DFT results

ordered Ga0.125Al0.875N (Cm), Si substitutional on N (Si_N), an ordered alloy, on the 2a site with 3 Al + 1 Ga neighbours at a mean 1.91 Å by HSE06 (remark: this charge state isn't settled) => shortest Si–N bond length, q = +5 1.83 angstrom, Δr(Si) from the lattice site, q = +5 1.60 angstrom, shortest Si–Ga bond length, q = +2 2.35 angstrom, Δr(Si) from the lattice site, q = +2 0.14 angstrom, shortest Si–Al bond length, q = +1 2.27 angstrom, Δr(Si) from the lattice site, q = +1 0.09 angstrom